Within RPBE//rev-vdW-DF2, CCO* dissociation to C2* + O* on CHC/Rh(111) with 3.0 CHC species/nm² (supercell area of 1.01 nm²) (remark: not checked against measurements) is found to have a surface reaction energy ΔE, each adsorbate in its own cell of 1.58 eV.